Relaxed structures from a DFT study of these cases:
- N on Ge's site with added H near the interface of pseudomorphic Si0.5Ge0.5 on Si(001)
- N on Ge's site near the interface of pseudomorphic Si0.5Ge0.5 on Si(001)

They can include metastable forms and reference structures, such as a clean host or a free molecule. Learned potentials proposed many of the starting structures, and made any amorphous part.

A periodic cell (Ge59NSi180, net moment 1 μB), relaxed in r2SCAN:
240
Lattice="12.174 0 0 0 12.174 0 0 0 33.1968" pbc="T T T"
Ge 7.918 0.598 0.71
Si 11.597 1.82 0.694
Si 6.684 4.274 0.693
Ge 10.351 5.476 0.687
Ge 1.84 6.676 0.736
Si 5.473 7.97 0.708
Ge 9.123 9.167 0.72
Ge 0.638 10.312 0.722
Si 4.277 11.576 0.745
Si 3.052 3.026 0.751
Ge 0.037 0.023 2.131
Si 3.666 1.212 2.134
Ge 7.266 2.459 2.125
Ge 11.01 3.634 2.117
Si 2.428 4.824 2.132
Ge 6.093 6.122 2.079
Ge 9.799 7.325 2.15
Si 4.906 9.769 2.119
Si 8.492 10.966 2.148
Si 1.245 8.502 2.151
Si 1.876 0.615 3.536
Si 5.464 1.799 3.534
Ge 9.142 3.05 3.539
Si 0.64 4.263 3.538
Ge 4.247 5.484 3.519
Si 11.649 7.888 3.541
Ge 3.079 9.154 3.539
Si 6.696 10.369 3.536
Ge 10.332 11.56 3.53
Ge 7.918 6.748 3.557
Si 6.096 0.008 4.922
Si 0.045 6.074 4.907
Si 3.686 7.312 4.932
Si 7.314 8.583 4.938
Ge 11.008 9.708 4.935
Si 2.479 11.008 4.934
Ge 9.743 1.22 5.007
Ge 1.242 2.433 4.959
Ge 4.888 3.629 4.957
Ge 8.52 4.884 4.982
Si 7.872 0.623 6.345
Ge 1.87 6.675 6.323
Ge 5.516 7.901 6.337
Si 4.282 11.608 6.301
Si 11.594 1.825 6.392
Si 3.063 3.062 6.37
Si 6.711 4.229 6.371
Ge 10.416 5.49 6.367
Ge 9.148 9.118 6.376
Ge 0.656 10.423 6.367
Si 7.285 2.42 7.725
Si 11.017 3.638 7.742
Si 2.507 4.865 7.742
Ge 4.879 9.791 7.719
Si 0.022 0.053 7.812
Ge 3.672 1.231 7.765
Ge 6.151 6.045 7.807
Si 9.748 7.286 7.789
Ge 1.224 8.523 7.764
Ge 8.587 11.033 7.781
Ge 9.149 3.018 9.086
Ge 0.675 4.265 9.144
Si 1.826 0.648 9.184
Si 5.512 1.865 9.152
Si 4.281 5.455 9.161
Si 8.005 6.659 9.207
Ge 11.544 7.909 9.216
Ge 3.054 9.178 9.19
Ge 6.729 10.368 9.172
Si 10.418 11.613 9.223
Si 4.883 3.649 10.533
Si 2.416 11.027 10.547
Ge 6.137 0.066 10.587
Si 1.293 2.469 10.586
Ge 8.631 4.812 10.623
Si 0.083 6.071 10.579
Ge 3.696 7.29 10.573
Ge 7.346 8.489 10.58
Si 10.931 9.768 10.576
Ge 9.793 1.286 10.655
Si 3.095 3.083 11.945
Ge 0.568 10.476 11.944
Si 7.965 0.6 12.028
Ge 6.706 4.199 11.969
Si 1.855 6.697 11.953
Si 5.515 7.885 11.971
Si 9.171 9.098 11.975
Ge 4.233 11.621 11.956
Ge 11.637 2.111 12.108
Ge 10.585 5.263 12.088
N 11.364 3.78 13.138
Si 3.65 1.278 13.347
Si 2.402 4.869 13.328
Ge 1.196 8.549 13.327
Ge 4.891 9.73 13.334
Si 12.131 0.117 13.413
Si 7.357 2.404 13.398
Ge 6.049 6.059 13.403
Ge 9.741 7.209 13.384
Si 8.584 10.928 13.358
Si 0.407 4.2 14.398
Ge 1.838 0.622 14.747
Ge 5.482 1.832 14.777
Si 9.085 3.063 14.809
Si 4.183 5.444 14.775
Si 7.896 6.637 14.789
Ge 11.539 7.96 14.802
Ge 3.056 9.084 14.776
Ge 6.736 10.373 14.763
Si 10.349 11.576 14.76
Ge 1.098 2.522 16.045
Ge 12.114 5.963 16.038
Ge 9.69 1.218 16.16
Si 4.83 3.669 16.159
Si 8.473 4.843 16.171
Si 3.627 7.241 16.169
Ge 7.301 8.481 16.174
Si 10.929 9.794 16.178
Ge 2.431 10.945 16.191
Si 6.07 12.171 16.185
Si 11.534 1.83 17.54
Si 2.982 3.073 17.479
Si 6.646 4.262 17.536
Si 10.297 5.449 17.52
Si 1.781 6.629 17.483
Si 5.43 7.883 17.545
Si 7.859 0.596 17.565
Si 9.135 9.14 17.555
Si 0.567 10.347 17.556
Si 4.269 11.566 17.562
Si 12.15 0.008 18.904
Si 3.604 1.239 18.864
Si 7.264 2.439 18.901
Si 10.919 3.645 18.902
Si 2.408 4.86 18.896
Si 6.057 6.079 18.915
Si 9.732 7.292 18.888
Si 1.176 8.477 18.858
Si 4.847 9.721 18.904
Si 8.491 10.949 18.918
Si 5.43 1.835 20.249
Si 3.003 9.105 20.237
Si 1.805 0.609 20.257
Si 9.097 3.04 20.265
Si 0.58 4.253 20.258
Si 4.23 5.471 20.269
Si 7.898 6.693 20.255
Si 11.548 7.895 20.26
Si 6.669 10.33 20.273
Si 10.323 11.569 20.266
Si 6.051 0 21.61
Si 9.712 1.216 21.63
Si 1.195 2.431 21.624
Si 4.843 3.65 21.632
Si 8.502 4.87 21.626
Si 12.158 6.077 21.629
Si 3.626 7.3 21.624
Si 7.289 8.51 21.631
Si 10.939 9.733 21.616
Si 2.409 10.942 21.605
Si 7.882 0.605 22.981
Si 11.543 1.824 22.988
Si 3.019 3.04 22.991
Si 6.676 4.259 22.988
Si 10.33 5.474 22.99
Si 1.807 6.691 22.992
Si 5.458 7.904 22.986
Si 9.117 9.125 22.987
Si 0.589 10.344 22.981
Si 4.234 11.554 22.976
Si 3.633 1.209 24.344
Si 7.288 2.432 24.349
Si 1.201 8.521 24.35
Si 4.855 9.735 24.345
Si 8.503 10.954 24.345
Si 12.157 12.171 24.348
Si 10.942 3.65 24.354
Si 2.42 4.867 24.355
Si 6.07 6.083 24.354
Si 9.728 7.302 24.353
Si 1.811 0.608 25.711
Si 5.462 1.82 25.708
Si 9.117 3.038 25.715
Si 0.595 4.262 25.718
Si 4.248 5.472 25.717
Si 7.902 6.691 25.714
Si 11.553 7.914 25.718
Si 3.031 9.129 25.709
Si 6.681 10.342 25.71
Si 10.331 11.564 25.711
Si 9.732 1.216 27.081
Si 1.211 2.437 27.077
Si 4.863 3.646 27.076
Si 8.514 4.865 27.079
Si 12.166 6.09 27.083
Si 3.641 7.303 27.073
Si 7.295 8.519 27.076
Si 10.945 9.742 27.079
Si 2.428 10.958 27.071
Si 6.078 12.171 27.072
Si 7.903 0.606 28.439
Si 11.563 1.826 28.442
Si 3.039 3.044 28.441
Si 6.69 4.253 28.443
Si 10.341 5.476 28.444
Si 1.821 6.7 28.444
Si 5.469 7.906 28.434
Si 9.119 9.132 28.443
Si 0.606 10.353 28.435
Si 4.254 11.565 28.436
Si 0.012 0.004 29.805
Si 3.651 1.218 29.803
Si 7.299 2.428 29.811
Si 10.96 3.652 29.808
Si 2.439 4.875 29.805
Si 6.079 6.082 29.802
Si 9.729 7.304 29.804
Si 1.218 8.533 29.803
Si 4.868 9.735 29.791
Si 8.518 10.961 29.807
Si 1.839 0.607 31.18
Si 5.468 1.83 31.177
Si 9.133 3.037 31.166
Si 0.621 4.256 31.167
Si 4.261 5.481 31.18
Si 7.9 6.697 31.166
Si 11.562 7.919 31.155
Si 3.051 9.135 31.166
Si 6.685 10.35 31.16
Si 10.359 11.573 31.158
Si 9.774 1.222 32.531
Si 1.244 2.437 32.545
Si 8.493 4.858 32.516
Si 0.013 6.095 32.5
Si 3.675 7.322 32.535
Si 7.284 8.526 32.525
Si 10.964 9.748 32.513
Si 2.48 10.96 32.542
Si 6.064 12.167 32.527
Si 4.855 3.652 32.553

A periodic cell (Ge59NSi180, net moment 1 μB), relaxed in r2SCAN:
240
Lattice="12.174 0 0 0 12.174 0 0 0 33.1968" pbc="T T T"
Ge 7.9 0.593 0.712
Si 11.58 1.815 0.695
Si 6.663 4.265 0.693
Ge 10.334 5.472 0.686
Ge 1.822 6.67 0.734
Si 5.454 7.962 0.708
Ge 9.104 9.164 0.723
Ge 0.618 10.309 0.72
Si 4.258 11.569 0.746
Si 3.032 3.016 0.752
Ge 0.009 0.016 2.132
Si 3.632 1.198 2.137
Ge 7.234 2.449 2.129
Ge 10.98 3.626 2.117
Si 2.397 4.813 2.129
Ge 6.059 6.107 2.076
Ge 9.771 7.317 2.149
Si 1.214 8.494 2.147
Si 4.877 9.758 2.119
Si 8.462 10.959 2.153
Si 1.841 0.599 3.545
Si 5.425 1.787 3.537
Ge 9.11 3.041 3.54
Si 0.608 4.254 3.538
Ge 4.209 5.473 3.518
Ge 7.884 6.731 3.549
Si 11.618 7.879 3.54
Ge 3.042 9.145 3.535
Si 6.659 10.36 3.541
Ge 10.302 11.552 3.531
Si 0.002 6.061 4.906
Si 3.629 7.299 4.925
Si 7.27 8.561 4.927
Ge 10.974 9.697 4.935
Si 2.434 10.985 4.946
Si 6.04 12.168 4.931
Ge 9.7 1.208 5.008
Ge 1.198 2.421 4.961
Ge 4.836 3.614 4.958
Ge 8.477 4.871 4.982
Si 7.821 0.607 6.339
Ge 1.819 6.659 6.33
Ge 5.456 7.895 6.315
Si 4.221 11.601 6.323
Si 11.55 1.808 6.393
Si 3.009 3.051 6.38
Si 6.659 4.218 6.363
Ge 10.373 5.473 6.367
Ge 9.108 9.089 6.357
Ge 0.615 10.391 6.389
Si 7.219 2.404 7.716
Si 10.96 3.617 7.744
Ge 4.822 9.768 7.719
Ge 8.525 10.992 7.749
Si 12.152 0.036 7.814
Ge 3.589 1.226 7.796
Si 2.44 4.849 7.755
Ge 6.069 6.04 7.778
Si 9.705 7.269 7.789
Ge 1.16 8.479 7.8
Ge 9.083 2.994 9.072
Si 1.735 0.658 9.242
Si 5.448 1.857 9.156
Ge 0.608 4.24 9.163
Si 4.217 5.447 9.158
Si 7.916 6.67 9.152
Ge 3.003 9.158 9.202
Ge 6.676 10.348 9.161
Si 10.36 11.548 9.171
Ge 11.483 7.838 9.275
Si 4.786 3.637 10.534
Ge 8.496 4.826 10.539
Ge 6.073 0.042 10.57
Ge 9.702 1.194 10.572
Ge 3.632 7.265 10.592
Ge 7.302 8.477 10.575
Si 10.897 9.746 10.575
Si 2.372 11.015 10.553
Si 1.153 2.481 10.676
Si 12.162 5.973 10.671
Ge 6.627 4.191 11.939
Ge 0.538 10.462 11.948
Si 7.907 0.567 11.991
Si 3.014 3.075 11.974
Si 1.795 6.662 11.99
Si 5.475 7.872 11.972
Si 9.139 9.091 11.969
Ge 4.192 11.609 11.957
Ge 11.394 2.037 12.122
Ge 10.346 5.184 12.094
N 10.589 3.533 13.161
Si 3.657 1.282 13.35
Si 7.376 2.41 13.339
Ge 1.19 8.547 13.337
Ge 4.883 9.728 13.333
Si 8.576 10.928 13.347
Si 12.112 0.108 13.416
Si 2.41 4.872 13.385
Ge 6.057 6.061 13.403
Ge 9.725 7.213 13.379
Si 9.343 3.138 14.419
Ge 1.839 0.646 14.745
Ge 5.519 1.845 14.756
Si 0.622 4.272 14.762
Si 4.212 5.454 14.794
Si 7.904 6.661 14.786
Ge 11.546 7.938 14.804
Ge 3.059 9.088 14.783
Ge 6.738 10.376 14.755
Si 10.356 11.552 14.758
Ge 9.79 1.325 16.016
Si 8.635 4.818 16.018
Si 6.109 0.017 16.169
Ge 1.251 2.496 16.188
Si 4.898 3.676 16.158
Ge 0.043 6.07 16.183
Si 3.667 7.261 16.183
Ge 7.326 8.499 16.178
Si 10.954 9.783 16.179
Ge 2.455 10.966 16.185
Si 6.785 4.252 17.441
Si 7.949 0.668 17.471
Si 11.576 1.843 17.537
Si 10.342 5.463 17.518
Si 5.473 7.898 17.549
Si 3.117 3.067 17.563
Si 1.874 6.703 17.577
Si 9.165 9.149 17.555
Si 0.598 10.357 17.555
Si 4.312 11.582 17.554
Si 0.006 0.018 18.902
Si 3.687 1.227 18.914
Si 7.329 2.453 18.87
Si 10.963 3.659 18.9
Si 2.474 4.874 18.924
Si 6.146 6.064 18.858
Si 9.763 7.301 18.889
Si 1.234 8.534 18.911
Si 4.889 9.741 18.902
Si 8.549 11.005 18.863
Si 6.726 10.371 20.24
Si 1.843 0.62 20.258
Si 5.514 1.841 20.26
Si 9.142 3.051 20.26
Si 0.625 4.264 20.26
Si 4.318 5.475 20.253
Si 7.937 6.703 20.251
Si 11.584 7.907 20.263
Si 3.061 9.146 20.268
Si 10.358 11.581 20.262
Si 6.11 0.009 21.619
Si 9.748 1.227 21.628
Si 1.23 2.44 21.625
Si 4.897 3.657 21.631
Si 8.537 4.878 21.623
Si 0.021 6.087 21.628
Si 3.686 7.308 21.611
Si 7.328 8.537 21.607
Si 10.966 9.742 21.615
Si 2.448 10.97 21.627
Si 7.927 0.612 22.992
Si 11.577 1.831 22.988
Si 3.059 3.05 22.983
Si 6.717 4.269 22.994
Si 10.364 5.481 22.988
Si 1.854 6.698 22.977
Si 5.502 7.928 22.977
Si 9.146 9.134 22.984
Si 0.617 10.353 22.981
Si 4.278 11.578 22.982
Si 0.006 0.003 24.35
Si 3.664 1.225 24.348
Si 2.449 4.874 24.348
Si 6.102 6.099 24.348
Si 9.751 7.307 24.35
Si 1.23 8.524 24.34
Si 4.882 9.748 24.343
Si 7.318 2.439 24.355
Si 10.967 3.656 24.353
Si 8.532 10.957 24.352
Si 1.834 0.615 25.708
Si 5.488 1.831 25.713
Si 9.142 3.044 25.718
Si 0.62 4.268 25.713
Si 4.273 5.484 25.71
Si 7.925 6.698 25.715
Si 11.578 7.917 25.71
Si 3.053 9.136 25.705
Si 6.703 10.35 25.712
Si 10.355 11.567 25.716
Si 6.091 0.002 27.074
Si 9.745 1.218 27.083
Si 1.224 2.441 27.075
Si 4.878 3.656 27.076
Si 8.527 4.869 27.081
Si 0.005 6.092 27.079
Si 3.654 7.308 27.07
Si 7.308 8.522 27.077
Si 10.962 9.74 27.078
Si 2.44 10.961 27.069
Si 7.912 0.609 28.441
Si 11.574 1.829 28.441
Si 3.05 3.049 28.439
Si 6.7 4.258 28.445
Si 10.351 5.479 28.443
Si 1.83 6.703 28.441
Si 5.478 7.908 28.434
Si 9.13 9.133 28.442
Si 0.616 10.354 28.434
Si 4.262 11.567 28.435
Si 0.012 0.003 29.804
Si 3.65 1.218 29.801
Si 7.298 2.428 29.812
Si 10.959 3.651 29.807
Si 2.438 4.874 29.803
Si 6.078 6.082 29.803
Si 9.729 7.303 29.804
Si 1.217 8.532 29.802
Si 4.866 9.735 29.791
Si 8.518 10.96 29.807
Si 1.835 0.605 31.178
Si 5.463 1.826 31.177
Si 9.129 3.036 31.167
Si 0.617 4.255 31.166
Si 4.256 5.477 31.181
Si 7.895 6.695 31.168
Si 11.557 7.919 31.155
Si 3.047 9.133 31.165
Si 6.681 10.348 31.161
Si 10.354 11.572 31.158
Si 9.759 1.218 32.532
Si 1.228 2.432 32.544
Si 8.478 4.853 32.518
Si 12.172 6.09 32.499
Si 3.66 7.316 32.534
Si 7.27 8.521 32.526
Si 10.947 9.745 32.512
Si 2.466 10.955 32.541
Si 6.049 12.161 32.528
Si 4.838 3.643 32.553

A periodic cell (Ge59NSi180, net moment 1 μB), relaxed in r2SCAN:
240
Lattice="12.174 0 0 0 12.174 0 0 0 33.1968" pbc="T T T"
Ge 7.914 0.579 0.709
Si 11.594 1.801 0.693
Si 6.677 4.25 0.687
Ge 10.349 5.455 0.681
Ge 1.838 6.654 0.731
Si 5.47 7.949 0.703
Ge 9.123 9.146 0.714
Ge 0.636 10.293 0.721
Si 4.273 11.556 0.745
Si 3.047 3.004 0.752
Ge 0.029 0.001 2.131
Si 3.654 1.186 2.136
Ge 7.253 2.437 2.124
Ge 11 3.611 2.115
Si 2.419 4.802 2.13
Ge 6.078 6.092 2.069
Ge 9.791 7.299 2.142
Si 1.239 8.476 2.146
Si 4.901 9.744 2.115
Si 8.489 10.941 2.142
Si 1.865 0.581 3.542
Si 5.451 1.773 3.536
Ge 9.131 3.021 3.536
Si 0.632 4.236 3.536
Ge 4.236 5.458 3.52
Ge 7.906 6.706 3.54
Si 11.642 7.855 3.532
Ge 3.074 9.119 3.534
Si 6.695 10.337 3.528
Ge 10.324 11.532 3.529
Si 0.031 6.042 4.906
Si 3.67 7.28 4.939
Si 7.295 8.533 4.916
Ge 10.997 9.669 4.925
Si 2.468 10.962 4.934
Si 6.092 12.149 4.91
Ge 9.728 1.19 5.005
Ge 1.23 2.405 4.958
Ge 4.869 3.602 4.963
Ge 8.505 4.851 4.98
Si 7.856 0.593 6.345
Ge 1.851 6.635 6.331
Ge 5.506 7.865 6.335
Ge 9.13 9.05 6.343
Si 4.282 11.562 6.283
Si 11.581 1.788 6.386
Si 3.043 3.032 6.379
Si 6.697 4.198 6.372
Ge 10.404 5.448 6.365
Ge 0.645 10.356 6.367
Ge 3.677 1.183 7.739
Si 7.269 2.395 7.735
Si 11 3.597 7.744
Ge 4.864 9.752 7.718
Ge 8.553 10.954 7.727
Si 0.017 0 7.782
Si 2.472 4.83 7.763
Ge 6.131 6.01 7.812
Si 9.732 7.24 7.788
Ge 1.19 8.457 7.799
Si 1.839 0.578 9.139
Ge 9.139 2.983 9.097
Si 10.395 11.495 9.129
Si 5.486 1.844 9.156
Ge 0.643 4.204 9.174
Si 4.256 5.424 9.164
Si 7.988 6.634 9.207
Ge 3.042 9.129 9.192
Ge 6.712 10.344 9.168
Ge 11.507 7.805 9.268
Ge 9.76 1.134 10.531
Si 1.295 2.368 10.543
Si 4.827 3.622 10.546
Si 2.419 10.984 10.539
Ge 6.13 0.052 10.588
Ge 8.594 4.789 10.635
Ge 3.665 7.245 10.588
Ge 7.323 8.469 10.583
Si 10.923 9.717 10.566
Si 0.017 5.952 10.683
Ge 11.626 1.797 11.906
Ge 0.589 10.374 11.926
Si 7.972 0.617 12.006
Si 3.034 3.043 11.957
Ge 6.655 4.205 11.96
Si 1.824 6.633 11.974
Si 5.486 7.872 11.976
Si 9.136 9.147 11.968
Ge 4.229 11.608 11.953
Ge 10.43 5.287 12.248
Si 3.716 1.287 13.349
Ge 1.195 8.487 13.339
Ge 4.887 9.729 13.336
Si 0.013 0.013 13.365
Si 7.515 2.487 13.362
Si 2.245 4.794 13.355
Ge 5.986 6.05 13.417
Ge 9.67 7.305 13.405
Si 8.585 10.971 13.356
N 10.828 4.033 13.782
Si 9.406 3.303 14.628
Si 0.238 4.274 14.61
Ge 1.859 0.655 14.722
Ge 5.596 1.888 14.748
Si 10.382 11.603 14.739
Si 4.088 5.423 14.774
Si 7.843 6.678 14.803
Ge 11.515 7.979 14.818
Ge 3.047 9.093 14.779
Ge 6.737 10.402 14.756
Ge 9.779 1.345 16.047
Ge 1.109 2.53 16.077
Si 4.85 3.686 16.147
Si 8.526 4.89 16.142
Si 6.101 0.04 16.168
Ge 12.147 6.073 16.166
Si 3.627 7.255 16.174
Ge 7.294 8.525 16.187
Si 10.938 9.834 16.182
Ge 2.44 10.98 16.18
Si 7.927 0.681 17.48
Si 3.009 3.09 17.48
Si 6.685 4.287 17.498
Si 5.433 7.909 17.545
Si 4.29 11.601 17.544
Si 11.553 1.845 17.562
Si 10.299 5.505 17.562
Si 1.82 6.7 17.552
Si 9.146 9.174 17.553
Si 0.583 10.379 17.558
Si 12.163 0.026 18.919
Si 3.62 1.258 18.866
Si 7.289 2.469 18.876
Si 10.932 3.675 18.908
Si 2.433 4.88 18.903
Si 6.089 6.099 18.895
Si 9.735 7.341 18.916
Si 1.2 8.537 18.897
Si 4.857 9.757 18.895
Si 8.524 11.02 18.871
Si 5.456 1.857 20.234
Si 6.696 10.379 20.238
Si 1.823 0.632 20.261
Si 9.109 3.064 20.262
Si 0.598 4.275 20.26
Si 4.263 5.487 20.26
Si 7.905 6.724 20.264
Si 11.563 7.929 20.276
Si 3.03 9.152 20.257
Si 10.334 11.591 20.269
Si 6.068 0.024 21.601
Si 9.722 1.239 21.629
Si 1.208 2.452 21.626
Si 4.866 3.667 21.625
Si 8.513 4.893 21.625
Si -0.001 6.099 21.63
Si 3.649 7.321 21.614
Si 7.3 8.554 21.617
Si 10.946 9.759 21.627
Si 2.425 10.975 21.623
Si 7.894 0.621 22.979
Si 11.555 1.84 22.987
Si 3.038 3.057 22.985
Si 6.692 4.275 22.988
Si 10.344 5.489 22.988
Si 1.827 6.709 22.986
Si 5.474 7.933 22.978
Si 9.124 9.143 22.989
Si 0.6 10.365 22.987
Si 4.255 11.579 22.98
Si 3.647 1.228 24.346
Si 7.299 2.445 24.349
Si 2.433 4.881 24.35
Si 6.083 6.103 24.346
Si 1.212 8.534 24.346
Si 4.864 9.752 24.345
Si 8.51 10.969 24.347
Si 12.165 0.014 24.352
Si 10.952 3.664 24.353
Si 9.735 7.314 24.351
Si 1.822 0.619 25.71
Si 5.474 1.831 25.71
Si 9.128 3.045 25.714
Si 0.607 4.271 25.713
Si 4.261 5.485 25.71
Si 7.911 6.699 25.713
Si 11.563 7.921 25.713
Si 3.04 9.139 25.707
Si 6.69 10.351 25.711
Si 10.339 11.572 25.712
Si 6.083 0.002 27.073
Si 9.737 1.22 27.081
Si 1.218 2.444 27.075
Si 4.87 3.655 27.074
Si 8.519 4.869 27.077
Si 12.172 6.094 27.078
Si 3.647 7.309 27.07
Si 7.301 8.523 27.075
Si 10.951 9.745 27.076
Si 2.432 10.964 27.069
Si 7.908 0.605 28.439
Si 11.57 1.826 28.439
Si 3.046 3.045 28.438
Si 6.696 4.253 28.442
Si 10.347 5.475 28.44
Si 1.827 6.699 28.44
Si 5.474 7.905 28.433
Si 9.126 9.13 28.441
Si 0.61 10.352 28.433
Si 4.258 11.564 28.434
Si 0.013 0.001 29.803
Si 3.652 1.214 29.8
Si 7.299 2.423 29.81
Si 10.961 3.647 29.805
Si 2.441 4.871 29.802
Si 6.08 6.077 29.8
Si 9.731 7.299 29.801
Si 1.219 8.529 29.799
Si 4.869 9.731 29.789
Si 8.52 10.956 29.806
Si 1.84 0.597 31.178
Si 5.468 1.817 31.174
Si 9.134 3.026 31.164
Si 0.623 4.245 31.163
Si 4.262 5.469 31.178
Si 7.902 6.686 31.163
Si 11.565 7.909 31.151
Si 3.052 9.125 31.163
Si 6.686 10.339 31.158
Si 10.36 11.563 31.157
Si 9.77 1.209 32.53
Si 1.239 2.423 32.544
Si 4.848 3.634 32.55
Si 8.489 4.843 32.513
Si 0.01 6.08 32.496
Si 3.672 7.308 32.531
Si 7.282 8.512 32.521
Si 10.963 9.734 32.509
Si 2.477 10.947 32.54
Si 6.06 12.153 32.526
